DFT results

Zr₃S(130) surface (Cmcm, No. 63)
functional: r2SCAN
surface formation energy: 1.60 J/m²

HoCd₄(011) surface (Imma, No. 74)
functional: r2SCAN
surface formation energy: 0.76 J/m²

Ir₄CuGa₃(116) surface (I4/mmm, No. 139)
functional: r2SCAN
surface formation energy: 1.94 J/m²

LaTh₂Si₆(118) surface (I4₁/amd, No. 141)
functional: r2SCAN
surface formation energy: 0.90 J/m²

RbK₂Ag₃Sb₂(0001) surface (R-3m, No. 166)
functional: r²SCAN+rVV10
surface formation energy: 0.33 J/m²

La₃CuSiS₇(10-11) surface (P6₃, No. 173)
functional: r2SCAN
surface formation energy: 0.76 J/m²

Ga-1212 (Sr₂YCu₂GaO₇), (211) slab
functional: r2SCAN
remark: may be polar
surface formation energy: 1.20 J/m²

AsSeS (C2/m), (51-1) surface
functional: r²SCAN+rVV10
surface formation energy: 0.25 J/m²

olivine-type Cd₂GeO₄(121) surface (Pnma, No. 62)
functional: r²SCAN+rVV10
remark: perhaps lowered by a distortion
surface formation energy: 1.13 J/m²

ReCoBe(121) surface (Imma, No. 74)
functional: r2SCAN
surface formation energy: 3.20 J/m²

orthorhombic SiP(011) surface
functional: r²SCAN+rVV10
remark: may be polar
surface formation energy: 0.70 J/m²

NaCl-type MnTe(111) surface
functional: r2SCAN
surface formation energy: 0.32 J/m²

Ba₃Nb₂O₂(PO₄)₄(010) surface (P-1, No. 2)
functional: r²SCAN+rVV10
remark: perhaps lowered by a distortion
surface formation energy: 0.70 J/m²

La₆Ir₂O(101) surface (P2₁/c, No. 14)
functional: r2SCAN
surface formation energy: 0.83 J/m²

C₇H₂N₂S₂F₃(1-10) surface (P-1, No. 2)
functional: r²SCAN+rVV10
surface formation energy: 0.16 J/m²

Ga₂Te₅(110) surface (I4/m, No. 87)
functional: r²SCAN+rVV10
surface formation energy: 0.33 J/m²

Ga₃BN₄(10-1) surface (Cm, No. 8)
functional: r2SCAN
surface formation energy: 1.63 J/m²

Ti₄N(010) surface (Cmmm, No. 65)
functional: r2SCAN
surface formation energy: 2.21 J/m²

MnVTe₃(20-1) surface (P2₁/m, No. 11)
functional: r2SCAN
surface formation energy: 0.32 J/m²

GdCoGa₅(103) surface (P4/mmm, No. 123)
functional: r2SCAN
surface formation energy: 1.27 J/m²

L21 Co₂NbAl(331) surface
functional: r2SCAN
surface formation energy: 2.87 J/m²

Nb₄GaC₂(10-11) surface (P6₃/mmc, No. 194)
functional: r2SCAN
surface formation energy: 2.32 J/m²

NaZn₂GaSe₄(103) surface (I-4, No. 82)
functional: r²SCAN+rVV10
surface formation energy: 0.49 J/m²

MgAl₂Te₄(211) surface (I-4, No. 82)
functional: r2SCAN
surface formation energy: 0.45 J/m²

Ba₈Bi₄O₁₇(40-1) surface (Cm, No. 8)
functional: r2SCAN
remark: may be polar
surface formation energy: 0.63 J/m²

Zr₂GaN(20-21) surface (P6₃/mmc, No. 194)
functional: r2SCAN
surface formation energy: 1.71 J/m²

P₄O₇Se(-111) surface (P-1, No. 2)
functional: r²SCAN+D4
surface formation energy: 0.16 J/m²

LiCl(10-10) surface (P6₃mc, No. 186)
functional: r2SCAN
surface formation energy: 0.25 J/m²

Ti₄Mn₃Pt(111) surface (Pmmm, No. 47)
functional: r2SCAN
surface formation energy: 2.04 J/m²

Nb₃Mn₃C(112) surface (I4₁md, No. 109)
functional: r2SCAN
surface formation energy: 2.47 J/m²

Ga₂SnSiS₆(011) surface (Fdd2, No. 43)
functional: r²SCAN+rVV10
surface formation energy: 0.31 J/m²

Li4Fe3GaO8 (R-3m), (01-12) surface
functional: r²SCAN+U
surface formation energy: 0.87 J/m²